First-principles data

compound; space group; case; functional; result
trigonal ZrSiC2; P3m1; under biaxial strain of -1% in the (0001) plane; PBEsol; "strain-induced change in total energy 2.881 meV per atom; average in-plane stress (σxx + σyy)/2 (tensile > 0) -3.281 GPa"
monoclinic Cd2Ge3O8; C2/m; [100] axis strained uniaxially by +2.4%; CHGNet 0.3.0 (machine-learned potential); "strain-induced change in total energy 2.386 meV per atom; uniaxial stress (tension positive) 2.699 GPa"